First-principles data

Ba2AuP3 (Fmmm)
functional: r2SCAN+rVV10
formation energy: -0.91 eV per atom